{"compound": "cubic InScFr2Cl6", "space_group": "Fm-3m", "method": "DFT-PBEsol", "enthalpy of formation [eV atom⁻¹]": -1.9}